Computed values

| formula | space group | system | theory | result | experiment |
|---|---|---|---|---|---|
| In7NP6 | Imm2 | - | GFN1-xTB (tight binding) | wavenumber of the lowest-lying optical phonon at the Brillouin zone centre (negative if imaginary) 38.37 cm⁻¹ | - |
| Sb2GaP3 | P-6m2 | - | MACE-MPA-0 (machine-learned potential) | wavenumber of the lowest-lying optical phonon at the Brillouin zone centre (negative if imaginary) 50.97 cm⁻¹ | - |
| anatase hafnium oxide | - | (001) biaxial strain, ε = +1% | MACE-MPA-0+D3(BJ) (machine-learned potential) | wavenumber of the lowest-lying optical phonon at the Brillouin zone centre (negative if imaginary) 97.74 cm⁻¹ | - |
| tetragonal sodium borohydride | P4_2/nmc | P42/nmc before relaxation | PBEsol | wavenumber of the lowest-lying optical phonon at the Brillouin zone centre (negative if imaginary) 106.0 cm⁻¹; mean high-frequency relative permittivity 2.664; static refractive index n(0) averaged over directions 1.632; birefringence (ne − no) -0.025 | NaBH4 (Fm-3m): refractive index = 1.547 (at 589 nm) |